{"compound": "orthorhombic TiSn3O8", "space_group": "Immm", "system": "-4.5% uniaxial strain along [100], other dimensions held", "method": "HSEsol", "calculated smallest direct gap [eV]": 3.849}
{"compound": "Cs3Mn2VO6", "space_group": "P-1", "method": "PBE+U", "largest spin moment on one atom [μB]": 3.820}
{"compound": "δ-MoN", "space_group": "P63mc", "system": "+0.5% uniaxial strain along [0001]", "method": "PBE", "density of states within about 0.4 eV of the Fermi level [states/eV per atom]": 0.413, "energy relative to the unstrained cell [meV/atom]": 0.402, "uniaxial stress, positive in tension [GPa]": 3.008}
{"compound": "tetragonal Sn3CGe2", "space_group": "I-4m2", "system": "+1.5% uniaxial strain along [110]", "method": "PET-OMAD-S (machine-learned potential)", "energy relative to the unstrained cell [meV/atom]": 0.972, "uniaxial stress, positive in tension [GPa]": 0.903}